- NaLiNb2O6 [No. 163]: r²SCAN calculated band gap Eg 4.48 eV
- Y3BCF [P-3m1]: r²SCAN crystal density 4.78 g/cm³, atomisation energy per atom 5.83 eV/atom, DOS(EF) 0.36 per eV per atom
- SrIn [No. 221]: r²SCAN magnetic moment 0.00 μ_B/atom
- proton-ordered ice Ic (water): r2SCAN+rVV10 calculated smallest direct gap 6.40 eV [observed: H2O (ice, P63/mmc): optical gap 7.4 eV (ultraviolet absorption edge)]
- Cd3Te3O8Cl2 [No. 18]: r2SCAN+D4 magnetic moment 0.00 μ_B/atom
- Ca2Pt2Ge [No. 71]: GGA-PBE calculated band gap Eg 0.00 eV
- tin(II) chloride fluoride (SnClF) [No. 19]: r2SCAN+rVV10 magnetic moment 0.00 μ_B/atom
- LiSr2MnH6 [P-3m1]: HSE calculated smallest direct gap 2.99 eV